Simulation summary

Formula, Space group, System, Theory, Calculated band gap [eV]
BaCu2O2, "I4_1/amd, #141", +3% biaxial strain in the (110) plane, HSEsol, 2.82